DFT results

CHf4N4Ti (space group R3m), biaxially strained by -4.5% in the (10-10) plane / GGA-PBE / lattice constant c 37.17 angstrom / theoretical density 12.77 g/cm^3 / average nearest-neighbour interatomic distance 2.178 angstrom / minimum distance from Hf to its nearest neighbors 2.166 angstrom / distance from hafnium to the furthest atom in its first coordination sphere 2.324 angstrom / strain along the (10-10) plane normal 3.370 %
N2Zr3 (space group R-3c), biaxially strained by -1% in the (10-10) plane / r²SCAN / lattice constant c 15.55 angstrom / theoretical density 7.016 g/cm^3 / average nearest-neighbour interatomic distance 2.245 angstrom / minimum distance from Zr to its nearest neighbors 2.241 angstrom / distance from zirconium to the furthest atom in its first coordination sphere 2.306 angstrom